- β-Si3N4 (P63/m), vacancy on N's site, 2c (on the threefold axis) N site, charge +1: r2SCAN meta-GGA (remark: a lower structure may have been missed; this charge state may not be the stable one) vacancy–Si distance (3 nearest Si atoms) 1.74 Å
- Mo(PhEt)2 adsorbed on Mo(110) precovered with 4.6 NH per nm², 1.75 nm² cell, PhEt: ethylbenzene: rev-vdW-DF2 (remark: this method missed its lab check on clean surfaces) E<sub>ads</sub> (negative if bound) -1.17 eV, adsorption energy relative to that on the clean surface (positive = destabilized) 1.03 eV
- Ga-substituted wurtzite AlN (66.7% cation-site substitution), stress-free, one quasi-random Ga32Al16N48 cell: DFT-LDA (remark: the same calculation in r2SCAN+rVV10 missed its lab check) k_t² 2.8 %
- interstitial O at the coincidence interface of B20 CoSi(001) with N-terminated TiN(111), most stable site, one solute atom per 1.15 nm², matched at 6:15 surface cells, rotated by 0°, TiN strained by 1.5% and -2.4%: r2SCAN meta-GGA (remark: an idealized interface, with no sites tried inside the TiN; may not be fully relaxed; the host has moments that may be an artifact; the interface was relaxed in a higher electronic state) shortest O-Si distance from the solute 1.68 Å, shortest O-Co distance from the solute 1.96 Å, atoms-in-molecules (AIM) charge of the O solute atom -1.66 e, O solute Voronoi volume 10.0 Å3
- bare TiN(100), reaction [C4H11O3Si]* + Ru(tmm)(CO)3 → [C4H11O3Si]Ru(tmm)(CO)2* + CO (Ru(tmm)(CO)3 = tricarbonyl(trimethylenemethane)ruthenium) at a full inhibitor layer of butyltrihydroxysilane (bound by Si(nBu)(OH)3 → SiC4H11O3* + ½ H2; 5.6 per nm²), 1.78 nm² cell: optB88-vdW//r²SCAN+rVV10 (remark: not checked against measurements; from a constrained structure, not a true saddle; its electronic state is in doubt) activation barrier relative to the adsorbed state 8.30 eV
- process e⁻ + Nb(SH)<sub>3</sub> → Nb(SH)<sub>2</sub> + SH⁻ (dissociative attachment, gas phase): B2GP-PLYP-D3(BJ)//ωB97X-D3(BJ) (remark: not checked against measurements; the neutral has a lower form) E<sub>th</sub> (thermochemical, 0 K) 1.43 eV
- gaseous Ir(cod), name: (1,5-cyclooctadiene)iridium: ωB97X-D3(BJ) Hirshfeld charge of the iridium atom 0.12 e, Hirshfeld charge on the 1,5-cyclooctadiene ligand -0.12 e, net Hirshfeld spin population at the Ir site 0.83, Hirshfeld spin population on the 1,5-cyclooctadiene ligand 0.17
- Ir(cyclo[CCHCHCHCH])(cod) adsorbed on Ir(211), cod: 1,5-cyclooctadiene: rev-vdW-DF2 (remark: some starts fell apart, so it may be short-lived) minimum Ir-Ir bond length between adsorbate and surface 2.59 Å, nearest-neighbour C_ads–Ir_surf distance 2.13 Å, d<sub>max</sub>(Ir-C) within the adsorbate 2.13 Å, longest carbon-carbon bond length in the adsorbate 1.55 Å
- GaF<sub>3</sub>(01-12) with one added GaF<sub>3</sub> unit, reaction Ga(hfac)3* → Ga(hfac)3(g) at the added Ga atom (originally bonded to 6 F), 2.01 nm² cell: ωB97M-V//r²SCAN+rVV10 (remark: not checked against measurements; a state may be metastable) etch product desorption energy 2.47 eV
- germanium-doped InAs (F-43m) with a dopant concentration of 5.6×10²⁰ atoms/cm³ (3.12% of the arsenic replaced), periodic array of neutral dopants, at the undoped r2SCAN+rVV10 lattice, no spin-orbit coupling: HSE06 on r²SCAN geometries (remark: this method missed its lab check) absorption-edge blueshift 0.323 eV, hole conductivity effective mass 0.443 m₀, ħω_p 1.31 eV
- an isolated pair of neutral Ge and I atoms, lowest electronic state found: scalar-relativistic r²SCAN E<sub>HOMO</sub> at R = 0.7 Å -2.59 eV, E<sub>HOMO</sub> at R = 0.8 Å -2.42 eV, E<sub>HOMO</sub> at R = 0.9 Å -2.40 eV, E<sub>HOMO</sub> at R = 1 Å -2.47 eV, E<sub>HOMO</sub> at R = 1.1 Å -2.57 eV, E<sub>HOMO</sub> at R = 1.2 Å -2.67 eV
- clean Ru(0001), dicarbonyl(cyclopentadienyl)cobalt adsorbed on a full inhibitor layer of acetylacetone (enol) (bound by Hacac → C5H7O2* + ½ H2; 2.5 per nm²), 1.57 nm² cell: r²SCAN+rVV10 (remark: not checked against measurements; it binds more strongly between the inhibitors) molecular adsorption energy (negative if bound) -0.75 eV
- YNi4Si (Cmmm), r2SCAN structure, axes c < a < b: r²SCAN + Boltzmann transport with a constant mean free path (remark: this method missed its lab check; the bands' parts of the mean Hall coefficient nearly cancel, so unequal scattering could change even its sign) ordinary Hall coefficient R<sub>0</sub> at 295 K in a weak field parallel to a (negative for electron-like carriers) 0.722 ×10⁻¹⁰ m³/C, ordinary Hall coefficient for B ∥ b and ω<sub>cτ</sub> ≪ 1 at 295 K (R<sub>H</sub> < 0 for electrons) 0.363 ×10⁻¹⁰ m³/C, low-field ordinary Hall coeff. (295 K, B ∥ c, n-type negative) -0.410 ×10⁻¹⁰ m³/C, ordinary ⟨R<sub>H</sub>⟩ (295 K, B → 0, orientation average) 0.225 ×10⁻¹⁰ m³/C
- gas-phase reaction WOF<sub>4</sub> + HCl → WOClF<sub>3</sub> + HF: ωB97X-D3(BJ) r(W–F) of the reacting bond in the first reactant 1.85 Å, Mayer bond order of the reacting W-F bond in the first reactant 1.02, W Hirshfeld charge (first reactant) 1.01 e, H–Cl bond length (reacting bond, second reactant) 1.28 Å, BO_Mayer(H–Cl) of the reacting bond in reactant 2 0.99
- monolayer MoS2, with one top S in 16 missing, etch step SOCl2(g) → Cl (on 3 Mo) + SOCl (near the surface, with no covalent bond to it) (SOCl2 breaking its S-Cl bond), 1.40 nm² cell: transition-state theory on HSE06-D3(BJ)//r²SCAN+rVV10 (remark: not checked against measurements; the path was followed in a higher electronic state) base-10 logarithm of the reaction rate in s⁻¹ per unoccupied site, starting from the gaseous reactant at 1 Torr and 25 °C 4.5, base-10 logarithm of the reaction rate in s⁻¹ per unoccupied site, starting from the gaseous reactant at 1 Torr and 250 °C 3.0, base-10 logarithm of the reaction rate in s⁻¹ per unoccupied site, starting from the gaseous reactant at 1 Torr and 600 °C 2.5, log₁₀[k(25 °C)/s⁻¹] for reaction from the adsorbed complex 7.2, log₁₀[k(250 °C)/s⁻¹] for reaction from the adsorbed complex 9.3, log₁₀[k(600 °C)/s⁻¹] for reaction from the adsorbed complex 10.5
- LaPd<sub>2</sub>Ga (Pnma), r2SCAN structure, axes c < b < a: DFT (PBEsol) ballistic-limit conductance per cross-sectional area, current crossing the (111) plane 0.303 ×10¹⁵ S/m²
- GaAs (gallium arsenide), point defect Li<sub>Ga</sub>, charge -2, no free-carrier scattering, 1e20 defects/cm³: PBEsol (partly with r²SCAN force constants) + T-matrix and Boltzmann transport (remark: the same calculation in r2SCAN missed its lab check on dopants that give free carriers; the defect's scattering is probably a little low; the change in the bonds probably reaches beyond the atoms calculated; from a small supercell, whose images affect the defect strongly) phonon thermal conductivity at 300 K with defect-induced force-constant changes but no mass difference 19.5 W/m·K
- RuAl (ruthenium aluminide) (Pm-3m), isolated [110] wire in vacuum, 0.98 nm in diameter,, 24 atoms per repeat, as Al12Ru12, 300 K, current along the wire: RPBE on rescaled r²SCAN geometries (remark: not checked against measurements) ballistic Landauer conductance 7.28 G₀, ballistic Landauer conductance per cross-sectional area G/A 0.729 ×10¹⁵ S/m², area-normalized ballistic conductance relative to bulk 0.549, electrical conductivity normalized to the bulk value for the same constant relaxation time 0.381, ratio of majority-spin to total ballistic conductance 43 %
- Ni2VAl (Fm-3m): DFT (PBEsol) (remark: not checked against measurements; the lattice has imaginary phonons at 295 K in one or more functionals) combined area of the spin-up and spin-down Fermi surfaces 30.0 Å⁻², ⟨v<sub>F</sub>⟩ 2.64 ×10⁵ m/s, DOS at E<sub>F</sub> 0.881 states/(eV atom)
- electron-impact fragmentation of SiH<sub>3</sub>Br gas into the cation SiH<sub>3</sub>⁺ and the atomic anion Br⁻: ωB97M-V//ωB97X-D3(BJ) (remark: not checked against measurements) E<sub>th</sub> (thermochemical, 0 K) 8.65 eV
- CH<sub>3</sub>C(O)NC* → CH<sub>3</sub>CO* + CN* on Cu(111): r²SCAN+rVV10//rev-vdW-DF2 (remark: not checked against measurements) surface reaction energy ΔE, each adsorbate in its own cell 0.39 eV
- amorphous In-Ga oxide (In:Ga = 2:1), O atom (neighbours Ga at 1.86 Å (which has 3 O), In at 2.10 Å (5 O), In at 2.16 Å (5 O); 3.18 Å from the defect) at an O vacancy holding one H (charge 0; as H on metal; the missing O was bonded to 2 In and 1 Ga; nearest metals In at 1.9 Å, In at 2.0 Å, Ga at 2.7 Å, In at 3.4 Å and In at 3.6 Å): HSE06 on r²SCAN geometries (remark: not checked against measurements; a learned potential made the glass; it may ionize in a larger cell; this form is never the stable one in HSE06) ¹⁷O Fermi contact term -39.0 MHz, smallest-magnitude ¹⁷O A-tensor principal component -25.1 MHz, principal ¹⁷O HFCC (middle in magnitude) -26.1 MHz, oxygen-17 principal hyperfine parameter A of largest magnitude -65.6 MHz
- the gas-phase reaction Ru(cymene)(chd) → Ru(chd) + cymene, chd: 1,3-cyclohexadiene, cymene: p-cymene: a collision-limit estimate on ωB97M-V//PBE0-D3(BJ) with Lindemann falloff (remark: not checked against measurements; unsure, as CCSD(T) disagrees) log k upper limit (base 10, k in s⁻¹) at 300 °C and 100 Pa N<sub>2</sub> -7.8
- ZnO (zinc oxide), N<sub>O</sub>–N<sub>O</sub> complex, charge +2, C1 symmetry, local vibrational mode: the only one, mainly a stretch of N-N: HSE06 at r²SCAN's lattice (remark: its lab check passed, but had no case like this; the structure may be metastable in r2SCAN; the structure changed as it relaxed) harmonic vibrational wavenumber 2422 cm^-1
- TiAl3 (I4/mmm), F migration by the interstitial mechanism, in the fastest direction, within the (001) plane, under 1 bar of F2, as if the solution stayed dilute and no compound formed: RPBE + harmonic transition-state theory on rescaled r²SCAN geometries and vibrations (remark: not checked against measurements; beyond the dilute limit, so only a formal value) log10 P (permeability in atoms/m/s, T = 100 °C) 28.6, log10 P (permeability in atoms/m/s, T = 400 °C) 23.8, log10 P (permeability in atoms/m/s, T = 800 °C) 21.7
- Rh (Fm-3m), S trapped at a vacancy, vacancies in equilibrium, under 1 bar each of H2S and H2, if no compound forms: PBEsol on rescaled r²SCAN geometries (remark: not checked against measurements) log₁₀ solubility of S (S/host atomic ratio) at 100 °C -16.5, log₁₀ solubility of S (S/host atomic ratio) at 400 °C -9.7, log₁₀ solubility of S (S/host atomic ratio) at 800 °C -6.3
- InGaZnO<sub>4</sub> (IGZO) (P2/m), Zn<sub>Ga</sub>–Zn<sub>Ga</sub> complex, with its cations ordered, in its lowest form at each charge: DD-r²SCAN (remark: the supercell may bias an open shell's anisotropy; not checked against measurements) lowest eigenvalue of the elastic dipole tensor in charge state -1, with the Fermi level at the VBM (positive for lattice expansion) 4.9 eV, intermediate principal double-force moment of the defect (elastic dipole, positive = expansive), charge -1, Fermi level at the top of the valence band 6.7 eV, largest principal value of the elastic dipole tensor in charge state -1 with the Fermi level at the VBM (positive for lattice expansion) 11.2 eV
- an isolated pair of neutral N and Hg atoms, lowest electronic state found, relative to the separate atoms: scalar-relativistic ωB97M-V (remark: not checked against measurements) E<sub>int</sub> at R = 1.8 Å 1.511 eV, E<sub>int</sub> at R = 2 Å 0.560 eV, E<sub>int</sub> at R = 2.2 Å 0.232 eV, E<sub>int</sub> at R = 2.4 Å 0.107 eV
- substitutional Cl at the Mo site 2.4 Å below the Si-terminated (10-11) surface of hexagonal MoSi<sub>2</sub>, Cl relaxes off the site: rev-vdW-DF2 (remark: this method missed its lab check on pure metals; metastable, as a structure with a displaced host atom lies over 1 eV lower) ΔE for host + HCl(g) → host with Cl replacing one Mo + ½ H<sub>2</sub>(g) + Mo(s) 5.25 eV
- H-transfer step from adsorbed C<sub>2</sub>H<sub>4</sub> to the Ni(111) surface, C<sub>2</sub>H<sub>4</sub>* → CH<sub>2</sub>CH* + H*: r²SCAN+rVV10//rev-vdW-DF2 (remark: not checked against measurements) surface reaction energy ΔE, each adsorbate in its own cell 0.04 eV
- amorphous mixed oxide of indium, gallium and zinc in the atomic proportions 4:2:3, In atom (bonded to 5 O; 3.98 Å from the defect) at an O vacancy (charge +2; the missing O was bonded to 2 In, 1 Ga and 1 Zn; nearest metals Zn at 2.0 Å, In at 2.2 Å, Ga at 2.3 Å, In at 2.6 Å and Zn at 3.1 Å): r2SCAN meta-GGA (remark: not checked against measurements; a learned potential made the glass; without the cell's charged background, about 0.2 eV higher per unit of positive charge; with the core hole its sign may differ) initial-state In 1s binding energy relative to the average for indium in the defect-free film 0.26 eV, initial-state contribution to the In 1s binding energy shift, referenced to the same atom with no defect present 0.21 eV
- gas-phase dissociative electron attachment e⁻ + As(OMe)2 → As(OMe) + OCH3⁻: r²SCAN-D4//ωB97X-D3(BJ) (remark: not checked against measurements) E<sub>th</sub> (thermochemical, 0 K) 1.48 eV